[r2SCAN+D3(BJ)] Ca2SrF6 (I4/mmm, No. 139), ε_biax = +2% in the (001) plane, all other strains zero: low-frequency dielectric constant = 7.9
[PBEsol] AlGaAs2 (P-4m2, No. 115) (remark: doubtful): low-frequency dielectric constant = 13.8
[PBEsol] B4N3P (Cm, No. 8), +0.75% equibiaxial strain in (001): low-frequency dielectric constant = 8.9
[PBEsol] Al4PAs3 (Cm, No. 8), ε_biax = -2.25% in the (001) plane, all other strains zero: low-frequency dielectric constant = 11.0
[PBEsol] Al4GaSb5 (Imm2, No. 44) (remark: doubtful): low-frequency dielectric constant = 14.4
[PBE+D3(BJ)] tetragonal AgI (P4/nmm) (remark: doubtful): low-frequency dielectric constant = 9.4 [observed: AgI (sphalerite, F-43m): static permittivity 10]
[PBEsol] smithsonite (zinc carbonate), ε_biax = +1.6% in the (0001) plane, all other strains zero: low-frequency dielectric constant = 11.5 [observed: unstrained ZnCO3 (smithsonite, R-3c): static permittivity 9.5]
[PBE+D3(BJ)] PtSO (R3m, No. 160), cell parameters taken from NiSO (remark: doubtful): low-frequency dielectric constant = 18.3
[PBEsol] MgZnO2 (P-6m2): low-frequency dielectric constant = 11.4
[PBE] Na3Cl2I (P-3m1, No. 164): low-frequency dielectric constant = 7.4
[PBEsol] HZO (Cmmm, No. 65), under 12 GPa pressure: low-frequency dielectric constant = 27.0 [observed: Hf0.5Zr0.5O2 (alloy, Pca21): static permittivity 36 (10 nm film, 1 kHz, zero bias, oxygen-rich (10 s ozone dose), ferroelectric, small-signal capacitance)]
[PBE+D3(BJ)] WS2 (P63/mmc), +2% biaxial strain in the (0001) plane, other dimensions held: low-frequency dielectric constant = 11.8
[PBE] tetragonal perovskite lead titanate: low-frequency dielectric constant = 32.9 [observed: static permittivity 200 (tetragonal perovskite, 298 K)]
[PBEsol] γ-triphosphorus pentanitride: low-frequency dielectric constant = 10.3 [observed: P3N5 (amorphous): static permittivity 4.4 (film, 298 K, plasma-deposited, independent of frequency)]
[PBE] zinc-blende aluminum phosphide (F-43m, No. 216), +1.6% equibiaxial strain in (110): low-frequency dielectric constant = 10.6 [observed: unstrained AlP (zincblende, F-43m): static permittivity 9.8]
[PBE] rock-salt AgCl (Fm-3m), +3% biaxial strain in the (110) plane: low-frequency dielectric constant = 20.9 [observed: unstrained AgCl (rock salt (B1), Fm-3m): static permittivity 12.3 (at 1 MHz)]
[PBEsol] GaAlCu2O4 (P-3m1, No. 164): low-frequency dielectric constant = 10.0
[PBEsol] NaCl-type lithium bromide: low-frequency dielectric constant = 12.4 [observed: static permittivity 13.2 (NaCl type, infrared reflectivity oscillator fit)]
[PBEsol] α-PbF2 (Pnma), -1% biaxial strain in the (010) plane: low-frequency dielectric constant = 37.7 [observed: unstrained PbF2 (phase not stated): static permittivity 26.3 (298 K)]
[PBEsol] CsSbP2O8 (P-3, No. 147), -0.8% strain applied along the [0001] axis: low-frequency dielectric constant = 7.1
[LDA] rhombohedral lanthanum aluminate (R-3c, No. 167), +1.6% strain applied along the [1-100] axis: low-frequency dielectric constant = 25.3 [observed: unstrained LaAlO3 (perovskite, R-3c): static permittivity 23.4 (at microwave frequency)]
[PBE] BaTiO3 (Amm2), -4.5% biaxial strain in the (010) plane, other dimensions held: low-frequency dielectric constant = 44.8 [observed: unstrained BaTiO3 (orthorhombic perovskite, Amm2): static permittivity 800 (213 to 268 K, approximate, below 100 MHz)]
[PBE] hafnium silicate (Cmmm, No. 65), -1.2% equibiaxial strain in (100): low-frequency dielectric constant = 21.4 [observed: unstrained HfSiO4 (amorphous): static permittivity 11]
[PBEsol] tetragonal CsAuCl3 perovskite (I4/mmm) (remark: doubtful): low-frequency dielectric constant = 18.6